First-principles data

Within r2SCAN+U, NbCu₃O₄ (space group I4̄2m) is found to have a magnetic moment per atom of 0.00 μB/atom.
Te5S (space group C2) was studied in hybrid DFT (HSE06), where its calculated VBM–CBM gap equals 1.38 eV.
Tb2CrTaO7 (space group P4122) was studied in r2SCAN+U, where its cell volume per atom equals 12.1 Å³ per atom.
Within DFT (r2SCAN), Re2IrAl2 (space group I4/mmm) is found to have a ΔEf of -0.60 eV atom⁻¹.
Within DFT (r2SCAN), Cs2BaW2O8 (space group R-3m) is found to have a magnetic moment per atom of 0.00 μB/atom.
NiCoZrScAs₂ (space group R3m) was studied in DFT (r2SCAN), where its magnetic moment per atom equals 0.00 μB/atom.
Within r2SCAN+rVV10, TcReSe₂S₂ (space group P1̄) (temperature: 300) is found to have a lattice thermal conductivity along the c axis at 300 K (BTE, r2SCAN) of 5.01 W m⁻¹ K⁻¹.
Al₅Cu (space group Cmcm) was studied in r2SCAN+rVV10, where its cell volume per atom equals 15.0 Å³ per atom.
RhBO₃ (space group P6₃/m) was studied in DFT (r2SCAN), where its bulk modulus K equals 104 GPa.
Zr₄BN (space group Imma) was studied in DFT (r2SCAN), where its magnetic moment per atom equals 0.00 μB/atom.
K₄GeTe₄ (space group P4̄3n) was studied in r2SCAN+rVV10, where its modulus of rigidity equals 8 GPa and its Young's modulus equals 20 GPa.
Within DFT (r2SCAN), Ti₃Sc₄O₁₂ (space group R3m) is found to have a hydrostatic piezoelectric coefficient dh of 9.4 pC/N, a minimum principal piezoelectric strain coefficient for a field along the polar axis of -5.9 pC/N, a maximum shear-mode piezoelectric charge coefficient of 16.0 pC/N and a maximum thickness-shear mode (TSM) coupling k² of 5.3 %.
the ordered Hf₀.₅Zr₀.₅Au₃ (102) surface (space group Pmm2) was studied in DFT (r2SCAN), where its specific surface energy equals 1.39 J/m2.
Within DFT (r2SCAN), K6Ca4Mn10Sn3Sb7 (space group P4mm) is found to have a magnetic moment per atom of 0.00 μB/atom.
Within DFT (r2SCAN), BiAc₂O₂ (space group Cmce) is found to have a calculated direct band gap of 0.57 eV.
Within DFT (r2SCAN), Ir₃Ca₅O₁₂ (space group P6̄2m) is found to have a modulus of rigidity of 72 GPa and a Young's modulus of 183 GPa.
the rhenium tribromide (112̄0) surface (space group R3̄m) was studied in DFT (r2SCAN), where its specific surface energy equals 0.03 J/m2.
the AlCoO₃ (0001) surface (space group R3c) (nonmagnetic calculation) was studied in DFT (r2SCAN) (remark: may be polar), where its specific surface energy equals 2.15 J/m2.
InSbSi₂Se₆ (space group P3̄1c) was studied in r2SCAN+rVV10, where its magnetic moment per atom equals 0.00 μB/atom.
TiRuO4 (space group Cmmm) was studied in DFT (r2SCAN), where its D_calc equals 5.58 g cm⁻³, its E_hull (compound itself excluded from the hull) equals 62 meV atom⁻¹ and its D(EF) equals 0.11 per eV per atom.
Within r2SCAN+U, Cu₅Cs₃O₄ (space group C2/m) is found to have a D_calc of 4.52 g cm⁻³ and an E_hull (compound itself excluded from the hull) of 103 meV atom⁻¹.
ZnBeO2 (space group Pna21) was studied in DFT (r2SCAN), where its modulus of rigidity equals 89 GPa and its Young's modulus equals 229 GPa.
Within r2SCAN+U, Bi₂NaSbO₆ (space group Pa3̄) is found to have a cell volume per atom of 15.3 Å³ per atom.
NbAlO₃ (space group P6̄m2) was studied in DFT (r2SCAN), where its bulk modulus K equals 250 GPa.